Computed values

Sr2CuZn4Ga3 (space group P-4m2) was studied in r2SCAN, where its quadrupole coupling size (Cu) equals 20.9 MHz and its highest NQR line (Cu) equals 10.4 MHz. Within r2SCAN, Ti4Fe3Rh (space group P4/mmm) is found to have a magnetic moment of 0.13 μB/atom.